Simulation summary

Q: What does HSE06 hybrid DFT give for Cs₂GeI₆ [Fm-3m]?
A: The calculated Eg^dir is 0.33 eV.